gas-phase dissociative electron attachment e⁻ + AsCl2(NEtMe) → AsCl(NEtMe)⁻ + Cl | ωB97M-V//ωB97X-D3(BJ) (remark: not checked against measurements) | thermodynamic energy threshold E_thr at 0 K 1.89 eV
the gas-phase dissociative ionization e⁻ + Ru(allyl)2(cod) → Ru(allyl)2⁺ + cod + 2 e⁻, cod: 1,5-cyclooctadiene | ωB97M-V//ωB97X-D3(BJ) (remark: not checked against measurements) | thermodynamic energy threshold E_thr at 0 K 8.80 eV